Computed values

NaLaTi2O6 (P21/m), compare: structure / LDA against the same structure / LDA energy relative to the lower-energy structure reported for its trial: 36 meV atom⁻¹